Computed values

InTl3Sc4Se8 (No. 166); r2SCAN; hole eff. mass (directional harmonic avg.) 0.239 m₀; formation energy referenced to the R-3m phases of ScInSe2 and ScTlSe2 0.455 meV per atom
ordered Cd0.5Hg0.25Zn0.25S (No. 121); WC; hole eff. mass (directional harmonic avg.) 0.224 m₀
ordered AlAs0.4Sb0.6 (No. 8); r2SCAN (remark: doubtful); hole eff. mass (directional harmonic avg.) 0.233 m₀
BeBaPH (No. 156); rVV10+SOC; hole eff. mass (directional harmonic avg.) 1.763 m₀; modulus of rigidity (Hill average) 41.89 GPa; isotropic Young's modulus in the Voigt–Reuss–Hill (VRH) scheme 101.6 GPa; elastic stiffness coefficient c11 114.8 GPa; elastic stiffness coefficient c12 29.22 GPa
BiCdRbCl6 (No. 149); LDA; hole eff. mass (directional harmonic avg.) 3.421 m₀
Pb2TeO5 (No. 12); AK13; hole eff. mass (directional harmonic avg.) 1.752 m₀
ordered Cs1.5Rb0.5AgP0.5As0.5 (No. 6); r2SCAN; hole eff. mass (directional harmonic avg.) 1.417 m₀; formation energy referenced to the Amm2 phases of Cs4Ag2PAs and Rb4Ag2PAs 3.331 meV per atom
MgAl2Se4 (I-42m); SCAN; hole eff. mass (directional harmonic avg.) 1.059 m₀